Relaxed structures from a DFT study of these cases:
- Mg on Ga's site with added H near the interface of Si3N4 on the polar faces of GaN
- Mg on Ga's site near the interface of Si3N4 on the polar faces of GaN

They can include metastable forms and reference structures, such as a clean host or a free molecule. Learned potentials proposed many of the starting structures, and made any amorphous part.

A periodic cell (Ga74H22MgN146Si50), relaxed in r2SCAN:
293
Lattice="11.4786 0 0 -0.4415 11.4701 0 -0.2932 -0.2245 23.9293" pbc="T T T"
H 7.237 10.302 0.021
N 10.158 1.229 0.443
N 0.03 6.625 0.545
N 9.181 4.401 0.685
N 1.683 0.428 0.839
N 6.99 1.963 0.792
N 3.836 2.711 0.839
N 0.76 3.562 0.836
N 6.129 4.977 0.763
N 2.164 8.853 0.826
N 10.536 9.631 0.78
N 4.299 11.089 0.782
N 3.055 5.772 0.858
N 8.301 7.351 0.923
N 5.261 8.075 0.886
N 7.414 10.402 1.01
Ga 8.735 2.495 1.247
Ga 10.132 7.835 1.343
Ga 9.23 10.969 1.313
Ga 6.525 0.272 1.444
Ga 0.401 1.675 1.355
Ga 5.689 3.168 1.405
Ga 10.948 4.87 1.416
Ga 4.749 6.258 1.408
Ga 1.783 7.025 1.36
Ga 0.838 10.178 1.381
Ga 3.369 0.898 1.453
Ga 2.581 4.082 1.462
Ga 7.843 5.556 1.456
Ga 3.914 9.335 1.486
Ga 6.994 8.611 1.55
N 0.352 1.735 3.333
N 8.792 2.497 3.264
N 10.965 4.824 3.335
N 1.691 7.083 3.345
N 10.103 7.84 3.307
N 9.217 10.932 3.294
N 6.527 0.193 3.397
N 3.469 0.942 3.403
N 5.65 3.253 3.365
N 2.567 3.996 3.403
N 7.871 5.542 3.374
N 4.811 6.311 3.377
N 3.906 9.359 3.405
N 0.81 10.117 3.358
N 6.997 8.607 3.455
Ga 1.678 0.445 3.982
Ga 10.088 1.233 3.985
Ga 7.008 1.991 3.957
Ga 3.898 2.729 4.025
Ga 0.801 3.501 3.994
Ga 9.207 4.26 3.975
Ga 6.097 5.023 4.013
Ga 3.023 5.8 3.978
Ga -0.052 6.593 4.006
Ga 8.345 7.328 4.006
Ga 2.12 8.855 4.012
Ga 10.526 9.639 3.971
Ga 7.449 10.422 3.996
Ga 5.224 8.077 4.051
Ga 4.34 11.151 4.052
N 7.003 1.98 5.928
N 0.809 3.497 5.948
N 9.212 4.265 5.923
N 3.021 5.795 5.941
N 8.333 7.334 5.945
N 10.522 9.635 5.939
N 7.445 10.409 5.947
N 1.684 0.45 5.958
N 10.09 1.219 5.951
N 3.898 2.735 5.976
N 6.108 5.023 5.952
N -0.064 6.568 5.951
N 5.22 8.088 5.984
N 2.129 8.868 5.959
N 4.338 11.152 5.996
Ga 6.554 0.203 6.597
Ga 3.444 0.959 6.618
Ga 0.376 1.723 6.625
Ga 8.758 2.487 6.583
Ga 5.669 3.238 6.59
Ga 2.573 4.016 6.599
Ga 10.977 4.773 6.582
Ga 7.878 5.54 6.553
Ga 4.782 6.291 6.597
Ga 1.714 7.077 6.585
Ga 10.095 7.848 6.577
Ga 6.997 8.619 6.566
Ga 3.892 9.363 6.61
Ga 0.814 10.142 6.601
Ga 9.202 10.91 6.588
N 8.754 2.488 8.536
N 5.662 3.229 8.54
N 10.992 4.765 8.525
N 7.873 5.544 8.481
N 4.791 6.28 8.541
N 1.729 7.084 8.52
N 10.097 7.85 8.532
N 6.987 8.629 8.503
N 6.543 0.189 8.56
N 3.442 0.959 8.575
N 0.384 1.712 8.603
N 2.573 4.011 8.558
N 3.885 9.352 8.55
N 0.812 10.135 8.586
N 9.201 10.903 8.558
Ga 9.205 4.298 9.126
Ga -0.03 6.562 9.142
Ga 8.3 7.331 9.123
Ga 5.231 8.075 9.139
Ga 10.519 9.622 9.122
Ga 10.074 1.226 9.199
Ga 6.988 1.975 9.189
Ga 3.895 2.747 9.215
Ga 0.831 3.504 9.249
Ga 6.129 5.008 9.16
Ga 3.018 5.794 9.202
Ga 2.132 8.845 9.23
Ga 7.431 10.388 9.192
Ga 4.315 11.133 9.177
Ga 1.712 0.435 9.279
H -0.552 10.839 10.9
N 9.204 4.351 11.046
N 0.012 6.588 11.024
N 8.284 7.372 11.001
N 10.05 1.252 11.146
N 6.15 4.973 11.109
N 3.033 5.79 11.145
N 5.236 8.043 11.072
N 4.265 11.09 11.115
N 6.991 1.959 11.157
N 3.899 2.754 11.169
N 0.832 3.513 11.247
N 2.158 8.822 11.19
N 7.404 10.396 11.162
N 1.717 0.418 11.278
N 10.598 9.962 11.304
Ga 6.453 0.162 11.719
Ga 8.766 2.595 11.697
Ga 10.971 4.886 11.652
Ga 7.881 5.65 11.711
Ga 4.814 6.244 11.706
Mg 10.12 7.941 11.667
Ga 6.995 8.567 11.7
Ga 5.669 3.22 11.775
Ga 1.684 7.022 11.82
Ga 3.948 9.27 11.756
Ga 3.493 0.977 11.864
Ga 0.349 1.728 11.874
Ga 2.608 4.052 11.925
Ga 9.014 11.071 11.955
Ga 1.063 10.102 12.116
H 3.733 1.113 13.445
H 0.199 1.498 13.404
N 6.101 0.01 13.556
N 8.937 2.962 13.553
N 10.795 5.214 13.586
N 8.094 5.8 13.629
N 5.027 6.101 13.605
N 6.992 8.3 13.599
N 1.41 7.13 13.745
N 10.016 7.873 13.653
N 2.958 4.276 13.801
N 4.07 8.674 13.752
N 9.02 -0.003 13.948
N 5.581 3.132 13.87
H -0.007 4.561 14.007
N 1.605 9.818 13.998
H 6.555 3.384 14.083
Si 9.155 4.593 14.078
Si 8.439 7.452 14.139
H 4.27 9.61 14.137
Si 5.516 7.608 14.2
Si -0.233 6.872 14.256
Si 4.563 4.652 14.359
H 0.448 2.664 14.453
Si 2.403 8.312 14.497
H 9.324 10.97 14.495
Si 5.601 1.338 14.59
Si 6.95 11.173 14.632
Si 8.827 1.736 14.724
N 0.556 3.4 15.154
N 7.256 1.375 15.295
Si 2.179 3.908 15.269
Si 0.9 10.597 15.277
N 1.523 0.805 15.513
N 9.204 4.33 15.746
N 10.672 10.646 15.683
N 4.657 0.456 15.911
N 10.098 1.84 15.91
N 3.371 2.736 15.85
N 5.696 7.645 15.913
N 8.467 7.858 15.866
N 6.587 10.17 15.937
N -0.379 6.788 16.021
N 4.713 4.83 16.092
Si 10.616 3.466 16.172
N 2.809 8.033 16.185
Si -0.103 0.807 16.288
Si 3.023 1.176 16.285
H 9.042 5.118 16.36
N 1.958 5.252 16.402
Si 7.042 8.581 16.449
Si 9.808 7.58 16.896
Si 4.382 7.922 16.912
N 1.287 10.022 16.91
Si 5.27 10.86 16.929
Si 4.542 3.339 16.985
H 6.427 2.058 17.073
Si 3.451 5.39 17.207
Si 0.504 5.754 17.153
Si -0.369 10.195 17.307
N 4.248 9.573 17.54
N 11.076 4.206 17.616
Si 2.512 9.16 17.613
N 5.697 2.357 17.726
H 6.812 6.041 17.842
N 2.594 1.348 17.932
N 10.302 8.912 17.948
N -0.147 0.316 18.009
N 9.4 6.431 18.092
N 4.07 6.691 18.11
N 6.856 0.116 18.181
N 3.499 3.997 18.203
N 7.083 8.763 18.161
H 2.049 0.606 18.345
N 0.609 6.742 18.596
H 8.74 2.135 18.66
Si 7.929 5.987 18.797
Si 2.673 2.727 18.939
Si 7.373 10.354 18.888
N 9.642 2.201 19.126
Si 10.063 3.882 19.052
Si 5.915 1.269 19.158
N 8.355 4.42 19.338
N 2.111 8.842 19.346
Si 10.36 0.681 19.424
Si 10.569 6.506 19.375
N 8.98 10.666 19.511
Si 6.503 8.119 19.726
Si 10.111 9.29 19.65
Si 4.279 6.27 19.833
Si 1.607 7.261 19.95
N 4.978 -0.072 19.957
N 1.298 3.021 19.967
N 3.813 2.294 20.125
N 10.928 4.971 20.08
N 5.43 4.895 20.174
N 2.568 5.853 20.28
N 7.5 6.854 20.252
N 9.902 7.764 20.325
N 4.896 7.917 20.282
N 6.641 9.748 20.325
N 6.402 2.467 20.375
Si 7.116 4.032 20.439
N 2.143 0.313 20.511
Si 1.124 4.647 20.615
N -0.027 9.883 20.605
Si 1.719 10.057 20.59
Si 3.776 0.734 20.799
Si 4.897 3.361 20.76
Si 4.782 9.729 20.81
N 10.989 0.93 21.139
Si 1.13 1.592 21.056
H -0.386 10.697 21.12
Si 8.696 7.366 21.474
H 0.166 8.227 21.53
N 0.707 7.363 21.571
N 3.138 9.87 21.684
Si 7.261 10.089 21.922
N 8.363 0.281 22.149
N 7.363 4.297 22.177
N 0.774 4.824 22.325
N 8.207 8.741 22.326
N 4.516 3.632 22.417
N 9.547 6.021 22.367
N 5.531 10.142 22.412
H 7.562 0.821 22.5
N 4.078 0.934 22.476
Si 9.803 1.254 22.5
N 1.675 2.295 22.54
N 10.12 3.029 22.521
H 5.496 6.117 22.567
Si -0.163 6.232 22.651
Si 8.969 4.391 22.838
Si 5.786 4.719 22.943
Si 3.427 2.401 23.048
Si 0.38 3.346 23.043
Si 4.05 10.823 22.962
H 1.928 8.627 23.734
H 10.169 9.391 23.688
H 7.955 7.28 23.842
H 5.005 7.905 23.796

A periodic cell (Ga74H22MgN146Si50, charge +1, net moment 1 μB), relaxed in r2SCAN:
293
Lattice="11.4786 0 0 -0.4415 11.4701 0 -0.2932 -0.2245 23.9293" pbc="T T T"
H 7.245 10.305 0.015
N 10.165 1.229 0.438
N 0.034 6.636 0.54
N 9.182 4.408 0.683
N 6.989 1.97 0.78
N 3.84 2.722 0.835
N 0.754 3.582 0.836
N 6.131 4.988 0.755
N 3.06 5.782 0.845
N 2.175 8.862 0.805
N 10.537 9.641 0.757
N 4.301 11.095 0.778
N 8.302 7.362 0.915
N 5.265 8.084 0.881
N 1.681 0.464 1.009
N 7.42 10.406 1.003
Ga 8.725 2.513 1.251
Ga 10.127 7.838 1.341
Ga 9.227 10.975 1.317
Ga 6.545 0.28 1.446
Ga 0.323 1.762 1.394
Ga 5.705 3.188 1.407
Ga 10.941 4.898 1.42
Ga 4.754 6.268 1.407
Ga 1.786 7.026 1.361
Ga 0.824 10.108 1.385
Ga 3.468 0.936 1.486
Ga 2.584 4.101 1.464
Ga 7.843 5.57 1.455
Ga 3.927 9.337 1.489
Ga 6.998 8.617 1.556
N 0.36 1.746 3.335
N 8.799 2.51 3.259
N 10.97 4.842 3.335
N 1.694 7.102 3.339
N 10.111 7.859 3.298
N 0.82 10.146 3.33
N 9.224 10.945 3.288
N 6.535 0.205 3.392
N 3.473 0.955 3.406
N 5.657 3.267 3.36
N 2.572 4.012 3.398
N 7.877 5.559 3.371
N 4.816 6.324 3.371
N 3.912 9.372 3.401
N 7.005 8.619 3.455
Ga 1.685 0.462 4.015
Ga 10.082 1.241 3.999
Ga 7.014 2.004 3.964
Ga 3.907 2.756 4.036
Ga 0.808 3.531 4.005
Ga 9.211 4.277 3.981
Ga 6.105 5.04 4.018
Ga 3.029 5.819 3.985
Ga -0.051 6.614 4.019
Ga 8.355 7.343 4.018
Ga 2.132 8.867 4.019
Ga 10.525 9.653 3.978
Ga 7.456 10.432 4.007
Ga 5.234 8.086 4.056
Ga 4.355 11.156 4.062
N 10.098 1.231 5.949
N 7.01 1.995 5.924
N 0.814 3.515 5.946
N 9.218 4.281 5.921
N 3.026 5.812 5.939
N 10.537 9.654 5.927
N 7.459 10.424 5.949
N 1.692 0.464 5.959
N 3.905 2.751 5.973
N 6.117 5.04 5.952
N -0.063 6.592 5.958
N 8.351 7.354 5.952
N 5.227 8.103 5.981
N 2.131 8.889 5.955
N 4.346 11.168 5.993
Ga 6.566 0.217 6.601
Ga 3.454 0.974 6.628
Ga 0.382 1.741 6.631
Ga 8.765 2.503 6.586
Ga 5.68 3.253 6.595
Ga 2.58 4.034 6.605
Ga 10.981 4.795 6.589
Ga 7.888 5.56 6.561
Ga 4.789 6.308 6.603
Ga 1.717 7.094 6.591
Ga 10.108 7.885 6.621
Ga 7.006 8.633 6.574
Ga 3.898 9.377 6.614
Ga 0.812 10.156 6.633
Ga 9.22 10.917 6.613
N 8.76 2.505 8.53
N 5.672 3.243 8.539
N 10.998 4.786 8.528
N 7.884 5.565 8.486
N 4.798 6.296 8.543
N 1.734 7.097 8.52
N 6.995 8.639 8.505
N 3.895 9.365 8.546
N 6.551 0.203 8.555
N 3.453 0.976 8.573
N 0.397 1.732 8.592
N 2.583 4.026 8.556
N 10.117 7.913 8.57
N 0.826 10.159 8.592
N 9.219 10.921 8.563
Ga 9.211 4.31 9.124
Ga -0.032 6.593 9.145
Ga 8.323 7.357 9.128
Ga 5.24 8.091 9.144
Ga 10.089 1.241 9.192
Ga 6.997 1.985 9.189
Ga 3.905 2.76 9.218
Ga 0.839 3.519 9.245
Ga 6.137 5.023 9.158
Ga 3.023 5.809 9.202
Ga 2.138 8.863 9.223
Ga 7.447 10.402 9.183
Ga 4.324 11.148 9.175
Ga 1.718 0.453 9.288
Ga 10.553 9.704 9.31
N 9.205 4.348 11.048
N 0.016 6.568 11.034
N 8.266 7.358 11.014
N 10.063 1.279 11.125
N 6.145 4.976 11.107
N 3.035 5.799 11.145
N 5.232 8.059 11.079
N 7.434 10.4 11.149
N 4.284 11.1 11.11
N 6.996 1.962 11.156
N 3.906 2.763 11.171
N 0.842 3.509 11.242
N 2.145 8.836 11.18
N 1.749 0.451 11.27
N 10.579 9.84 11.316
Ga 10.981 4.862 11.627
Mg 10.106 7.898 11.633
Ga 6.486 0.153 11.712
Ga 8.773 2.581 11.691
Ga 7.872 5.634 11.686
Ga 4.816 6.255 11.702
Ga 6.997 8.585 11.689
Ga 3.927 9.29 11.746
Ga 5.675 3.221 11.774
Ga 1.687 7.039 11.8
Ga 9.139 11.026 11.828
Ga 3.513 0.979 11.854
Ga 0.357 1.708 11.85
Ga 2.611 4.056 11.917
Ga 0.924 10.125 11.977
H 0.195 1.503 13.387
N 6.093 -0.033 13.541
H 3.849 1.151 13.456
N 8.937 2.961 13.549
N 10.795 5.213 13.582
N 8.13 5.801 13.617
N 5.026 6.1 13.605
N 6.979 8.292 13.602
N 1.426 7.112 13.749
N 10.024 7.852 13.708
N 4.059 8.682 13.75
N 2.953 4.271 13.799
N 9.007 0.008 13.929
N 5.575 3.136 13.857
H -0.012 4.54 13.997
N 1.556 9.796 13.962
H 6.547 3.367 14.094
Si 9.158 4.572 14.081
H 10.225 8.791 14.062
H 4.27 9.623 14.121
Si 8.352 7.405 14.174
Si 5.487 7.613 14.197
Si -0.155 6.774 14.298
H 0.438 2.654 14.437
Si 4.561 4.644 14.351
Si 5.549 1.308 14.541
Si 2.396 8.333 14.485
H 9.312 11.002 14.476
Si 6.945 11.175 14.618
Si 8.807 1.718 14.704
N 0.544 3.395 15.137
N 7.224 1.373 15.265
Si 2.175 3.889 15.261
Si 0.91 10.589 15.256
N 1.506 0.796 15.509
N 9.208 4.325 15.748
N 10.672 10.605 15.664
N 3.36 2.719 15.849
N 4.635 0.431 15.902
N 10.082 1.822 15.902
N 5.694 7.638 15.911
N 8.469 7.859 15.867
N 6.586 10.169 15.931
N -0.378 6.764 16.033
N 4.709 4.814 16.088
Si 10.612 3.442 16.169
N 2.805 8.029 16.178
Si -0.123 0.781 16.265
Si 3.009 1.16 16.285
H 9.05 5.107 16.369
N 1.953 5.234 16.401
Si 7.029 8.586 16.45
Si 9.805 7.561 16.91
Si 4.376 7.911 16.908
N 1.293 10.022 16.903
Si 5.262 10.852 16.916
Si 4.536 3.321 16.977
H 6.406 2.03 17.053
Si 3.451 5.375 17.202
Si 0.508 5.721 17.171
Si -0.361 10.175 17.297
N 4.25 9.56 17.543
N 11.074 4.18 17.618
Si 2.515 9.154 17.605
N 5.689 2.335 17.718
H 6.807 6.031 17.843
N 2.578 1.336 17.934
N 10.307 8.894 17.943
N -0.162 0.293 17.99
N 9.396 6.411 18.095
N 4.064 6.678 18.106
N 6.853 0.103 18.177
N 3.496 3.982 18.201
N 7.085 8.75 18.16
H 2.024 0.597 18.339
H 8.748 2.116 18.623
N 0.606 6.722 18.6
Si 7.922 5.972 18.8
Si 2.669 2.714 18.938
Si 7.368 10.342 18.883
Si 5.917 1.256 19.149
N 9.633 2.182 19.123
Si 10.057 3.863 19.054
N 8.353 4.407 19.339
N 2.108 8.83 19.341
Si 10.352 0.661 19.408
Si 10.566 6.487 19.379
N 8.976 10.647 19.508
Si 10.11 9.275 19.646
Si 6.501 8.107 19.723
Si 4.276 6.259 19.827
Si 1.608 7.249 19.946
N 4.976 -0.083 19.959
N 1.302 3.008 19.987
N 3.802 2.284 20.131
N 10.926 4.951 20.082
N 5.429 4.885 20.171
N 2.566 5.84 20.279
N 7.499 6.845 20.254
N 9.903 7.75 20.322
N 4.893 7.906 20.279
N 6.637 9.738 20.323
N 6.394 2.455 20.372
Si 7.112 4.018 20.436
N 2.136 0.298 20.515
Si 1.126 4.639 20.614
N -0.03 9.87 20.602
Si 1.716 10.042 20.583
Si 3.771 0.723 20.795
Si 4.892 3.352 20.751
Si 4.781 9.718 20.804
N 10.979 0.918 21.132
Si 1.12 1.574 21.053
H -0.392 10.687 21.108
Si 8.696 7.358 21.472
H 0.161 8.212 21.524
N 0.709 7.352 21.569
N 3.135 9.861 21.686
Si 7.263 10.08 21.917
N 8.358 0.275 22.151
N 7.358 4.291 22.174
N 0.779 4.808 22.327
N 8.216 8.738 22.324
N 4.51 3.628 22.411
N 9.55 6.014 22.365
N 5.533 10.131 22.411
H 7.555 0.815 22.497
N 4.062 0.923 22.479
Si 9.794 1.253 22.482
N 10.111 3.023 22.52
N 1.645 2.237 22.576
H 5.487 6.118 22.554
Si -0.159 6.223 22.648
Si 8.962 4.391 22.835
Si 5.782 4.723 22.933
Si 3.434 2.399 23.043
Si 0.362 3.339 23.041
Si 4.057 10.815 22.953
H 1.945 8.617 23.712
H 10.148 9.386 23.667
H 7.952 7.297 23.834
H 5.013 7.916 23.79

A periodic cell (Ga74H22MgN146Si50, charge +1, net moment 1 μB), relaxed in r2SCAN:
293
Lattice="11.4786 0 0 -0.4415 11.4701 0 -0.2932 -0.2245 23.9293" pbc="T T T"
H 7.244 10.306 0.018
N 10.166 1.232 0.441
N 0.035 6.638 0.541
N 9.182 4.41 0.685
N 6.99 1.972 0.783
N 3.841 2.724 0.838
N 0.755 3.585 0.838
N 6.132 4.989 0.757
N 3.062 5.783 0.845
N 2.178 8.863 0.804
N 10.538 9.643 0.758
N 4.301 11.097 0.782
N 8.303 7.363 0.917
N 5.267 8.085 0.882
N 1.682 0.467 1.012
N 7.42 10.408 1.006
Ga 8.726 2.515 1.252
Ga 10.129 7.839 1.34
Ga 9.228 10.977 1.316
Ga 6.545 0.281 1.448
Ga 0.324 1.765 1.394
Ga 5.706 3.19 1.408
Ga 10.942 4.9 1.421
Ga 4.756 6.269 1.408
Ga 1.788 7.027 1.359
Ga 0.827 10.109 1.384
Ga 3.47 0.939 1.489
Ga 2.585 4.102 1.465
Ga 7.844 5.571 1.456
Ga 3.929 9.338 1.49
Ga 7 8.618 1.556
N 0.364 1.747 3.336
N 8.803 2.511 3.261
N 10.973 4.842 3.336
N 1.699 7.103 3.338
N 10.115 7.859 3.297
N 0.825 10.147 3.33
N 9.228 10.946 3.288
N 6.538 0.206 3.394
N 3.477 0.956 3.409
N 5.66 3.268 3.362
N 2.576 4.013 3.4
N 7.881 5.559 3.373
N 4.82 6.324 3.373
N 3.916 9.373 3.402
N 7.008 8.62 3.456
Ga 1.689 0.463 4.015
Ga 10.086 1.241 3.999
Ga 7.017 2.004 3.964
Ga 3.91 2.757 4.038
Ga 0.813 3.531 4.006
Ga 9.215 4.277 3.981
Ga 6.109 5.041 4.02
Ga 3.033 5.819 3.986
Ga -0.046 6.614 4.017
Ga 8.359 7.343 4.018
Ga 2.137 8.867 4.019
Ga 10.53 9.654 3.975
Ga 7.46 10.432 4.006
Ga 5.237 8.087 4.057
Ga 4.359 11.157 4.064
N 10.105 1.231 5.948
N 7.016 1.993 5.925
N 0.822 3.514 5.948
N 9.224 4.279 5.923
N 3.032 5.812 5.94
N 10.544 9.656 5.923
N 7.465 10.423 5.948
N 1.697 0.464 5.96
N 3.91 2.75 5.976
N 6.123 5.04 5.955
N -0.055 6.591 5.955
N 8.357 7.353 5.952
N 5.233 8.102 5.983
N 2.137 8.888 5.955
N 4.351 11.167 5.995
Ga 6.572 0.214 6.601
Ga 3.458 0.973 6.631
Ga 0.388 1.74 6.634
Ga 8.771 2.5 6.585
Ga 5.685 3.251 6.594
Ga 2.586 4.034 6.609
Ga 10.989 4.795 6.586
Ga 7.896 5.56 6.56
Ga 4.794 6.308 6.603
Ga 1.724 7.094 6.592
Ga 10.117 7.886 6.614
Ga 7.012 8.633 6.572
Ga 3.903 9.376 6.616
Ga 0.819 10.156 6.632
Ga 9.227 10.917 6.611
N 8.768 2.499 8.531
N 5.678 3.238 8.54
N 11.008 4.785 8.525
N 7.895 5.563 8.49
N 4.805 6.294 8.545
N 1.743 7.096 8.521
N 7.002 8.638 8.504
N 3.903 9.361 8.549
N 6.558 0.198 8.555
N 3.459 0.975 8.577
N 0.404 1.731 8.597
N 2.591 4.028 8.562
N 10.129 7.914 8.558
N 0.837 10.159 8.587
N 9.226 10.919 8.558
Ga 9.226 4.3 9.111
Ga 6.141 5.019 9.146
Ga -0.026 6.595 9.144
Ga 8.34 7.365 9.115
Ga 5.249 8.089 9.146
Ga 10.097 1.233 9.196
Ga 7.004 1.979 9.188
Ga 3.909 2.757 9.219
Ga 0.846 3.518 9.247
Ga 3.029 5.812 9.211
Ga 2.143 8.862 9.228
Ga 7.458 10.4 9.184
Ga 4.33 11.145 9.175
Ga 1.723 0.448 9.296
Ga 10.565 9.704 9.307
N 9.222 4.334 11.044
N 0.023 6.57 11.027
N 8.285 7.365 11.003
N 10.069 1.272 11.13
N 6.162 4.967 11.105
N 5.243 8.053 11.084
N 7.446 10.394 11.149
N 4.291 11.094 11.11
N 7.002 1.952 11.156
N 3.912 2.762 11.176
N 0.85 3.51 11.244
N 3.05 5.804 11.159
N 2.149 8.836 11.182
N 1.758 0.449 11.28
N 10.595 9.851 11.288
Ga 10.995 4.87 11.63
Ga 7.905 5.633 11.589
Ga 6.495 0.14 11.714
Ga 8.778 2.566 11.689
Ga 4.835 6.249 11.705
Mg 10.126 7.921 11.677
Ga 7.008 8.582 11.69
Ga 3.928 9.282 11.746
Ga 5.682 3.209 11.772
Ga 1.684 7.041 11.814
Ga 9.156 11.009 11.839
Ga 3.522 0.972 11.852
Ga 0.364 1.706 11.854
Ga 2.616 4.058 11.919
Ga 0.922 10.117 11.996
H 0.192 1.517 13.39
N 6.089 -0.063 13.538
H 3.882 1.15 13.464
N 8.91 2.946 13.555
N 10.753 5.209 13.573
N 8.066 5.784 13.64
N 5.125 6.06 13.619
N 6.981 8.282 13.602
N 1.395 7.111 13.748
N 9.999 7.821 13.662
N 4.048 8.649 13.748
N 2.953 4.289 13.803
N 9.007 -0.008 13.939
N 5.571 3.121 13.857
H 7.091 5.586 13.904
H -0.058 4.539 14.001
N 1.571 9.811 13.966
H 6.547 3.311 14.107
Si 9.182 4.536 14.087
H 4.254 9.59 14.123
Si 8.442 7.539 14.172
Si 5.487 7.62 14.208
Si -0.234 6.852 14.268
H 0.431 2.661 14.443
Si 4.555 4.623 14.363
Si 5.526 1.277 14.53
Si 2.366 8.324 14.487
H 9.311 10.962 14.474
Si 6.941 11.158 14.619
Si 8.801 1.692 14.712
N 0.532 3.408 15.137
N 7.21 1.357 15.256
Si 2.163 3.902 15.265
Si 0.883 10.588 15.252
N 1.495 0.8 15.504
N 10.656 10.627 15.682
N 3.348 2.723 15.845
N 9.19 4.33 15.755
N 4.622 0.426 15.901
N 10.073 1.83 15.907
N 5.683 7.636 15.919
N 8.455 7.866 15.886
N 6.573 10.161 15.936
N -0.39 6.772 16.027
N 4.712 4.808 16.094
Si 10.603 3.446 16.178
N 2.793 8.03 16.18
Si -0.128 0.79 16.275
Si 2.995 1.16 16.28
H 9.071 5.136 16.356
N 1.952 5.24 16.406
Si 7.019 8.583 16.464
Si 9.808 7.577 16.909
Si 4.362 7.913 16.913
N 1.282 10.029 16.902
Si 5.251 10.851 16.919
H 6.393 2.018 17.048
Si 4.525 3.313 16.98
Si 3.448 5.372 17.21
Si 0.5 5.74 17.157
Si -0.371 10.188 17.302
N 4.239 9.561 17.546
N 11.066 4.191 17.619
Si 2.501 9.159 17.604
N 5.679 2.328 17.716
H 6.802 6.037 17.849
N 2.575 1.336 17.933
N -0.162 0.307 18.004
N 10.306 8.904 17.952
N 9.391 6.423 18.095
N 4.061 6.678 18.109
N 6.846 0.102 18.178
N 3.492 3.979 18.204
N 7.074 8.751 18.171
H 2.02 0.597 18.337
N 0.602 6.729 18.598
H 8.733 2.127 18.651
Si 7.921 5.981 18.802
Si 2.662 2.712 18.941
Si 7.363 10.345 18.889
N 9.627 2.191 19.132
Si 10.052 3.871 19.056
Si 5.912 1.255 19.151
N 8.348 4.414 19.34
N 2.101 8.835 19.343
Si 10.347 0.668 19.415
Si 10.562 6.495 19.377
N 8.97 10.654 19.515
Si 6.495 8.11 19.732
Si 10.107 9.281 19.652
Si 4.271 6.262 19.831
Si 1.603 7.253 19.944
N 4.972 -0.081 19.964
N 1.295 3.009 19.989
N 3.796 2.286 20.136
N 10.922 4.959 20.083
N 5.424 4.889 20.174
N 2.56 5.842 20.279
N 7.495 6.848 20.26
N 9.9 7.754 20.326
N 4.887 7.908 20.285
N 6.632 9.741 20.33
N 6.39 2.46 20.369
Si 7.108 4.024 20.436
N 2.132 0.301 20.518
Si 1.121 4.642 20.613
N -0.034 9.873 20.612
Si 1.711 10.045 20.587
Si 3.766 0.725 20.799
Si 4.888 3.354 20.752
Si 4.777 9.72 20.809
N 10.976 0.92 21.139
Si 1.116 1.576 21.056
H -0.396 10.689 21.12
Si 8.694 7.362 21.475
H 0.16 8.215 21.527
N 0.707 7.355 21.571
N 3.131 9.864 21.69
Si 7.26 10.083 21.922
N 8.355 0.279 22.158
N 7.357 4.292 22.175
N 0.777 4.811 22.327
N 8.213 8.74 22.329
N 4.509 3.63 22.413
N 9.547 6.016 22.369
N 5.529 10.133 22.417
H 7.553 0.817 22.508
N 4.059 0.925 22.483
Si 9.791 1.256 22.485
N 10.11 3.026 22.523
N 1.643 2.24 22.579
H 5.484 6.12 22.557
Si -0.161 6.226 22.647
Si 8.96 4.394 22.836
Si 5.781 4.724 22.934
Si 3.432 2.402 23.045
Si 0.361 3.342 23.043
Si 4.055 10.817 22.956
H 1.948 8.619 23.711
H 10.15 9.388 23.667
H 7.953 7.298 23.836
H 5.015 7.917 23.791
